{"compound": "P on Si's site near the interface of SiO2 on Si(001) (model 3)", "system": "1.5 Å into the amorphous SiO2 from interface 2, at a site bonded to 4 O", "method": "HISS", "remark": "one site in one model; one charge is only metastable; includes a wider rearrangement of the stack; not converged with the cell's size; the same calculation in HSE06 missed its lab check", "transition level above valence band of Si (+1/-1) [eV]": 1.81, "transition level above valence band of Si (0/-1) [eV]": 1.80}
{"compound": "O_i in the interfacial region of HfO2 on Si(001)", "system": "0.9 Å into the amorphous HfO2 from interface 2, the lower (001) face of Si against HfO2, bonded to 1 Hf + 1 Si at charge 0, bonded to 1 Hf + 1 Si at charge -2", "method": "TASK", "remark": "one site in one model; one charge is only metastable; the defect moves or rebonds away from this site; the same calculation in HSE06 missed its lab check", "transition level above valence band of Si (0/-2) [eV]": 1.39}
{"compound": "an N vacancy with added H near the interface of Si3N4 on Si(001)", "system": "2.1 Å into the amorphous Si3N4 from interface 1", "method": "r²SCAN", "remark": "one site in one model; one charge is only metastable; the glass itself may hold the carrier; the passivant doesn't stay bonded at the defect; includes a wider rearrangement of the stack; the defect moves or rebonds away from this site; the same calculation in HSE06 missed its lab check", "transition level above valence band of Si (+2/0) [eV]": -0.96}
{"compound": "a Si vacancy near the interface of Si4O5N2 on Si(001)", "system": "5.1 Å into the Si from interface 1, at a site bonded to 4 Si", "method": "HISS", "remark": "one site in one model; one charge is only metastable; the same calculation in HSE06 missed its lab check", "transition level above valence band of Si (-1/-2) [eV]": 1.59}